Simulation summary

At the PBE level, GaAlSb2 (space group P-4m2) shows a bulk modulus B_0 of 47 GPa.
According to MACE-MPA-0 (machine-learned potential), the tungsten tantalum carbide WTaC2 (space group No. 123) (on the lattice of NbTaC2) has a bulk modulus B_0 of 293 GPa.
According to PET-OMat-S (machine-learned potential), HfTaNb2N4 (space group P3m1) (P3m1 order with 10% unlike pairs) has a bulk modulus B_0 of 314 GPa.
At the PET-OMAD-S (machine-learned potential) level, the tungsten molybdenum oxide W2MoO9 (space group No. 65) shows a bulk modulus B_0 of 173 GPa.
According to PET-MAD-S 1.6+D3(BJ) (machine-learned potential), ordered In0.5Ga0.25Al0.25P (space group No. 25) has a bulk modulus B_0 of 74 GPa.
At the PBEsol level, ReSTe (space group No. 216) shows a bulk modulus B_0 of 81 GPa.
At the PET-OMat-S (machine-learned potential) level, Ti2V2Si3Pd (space group Pm) shows a bulk modulus B_0 of 152 GPa.
At the PET-OMat-S (machine-learned potential) level, GdYAs2 (space group R-3m) shows a bulk modulus B_0 of 70 GPa.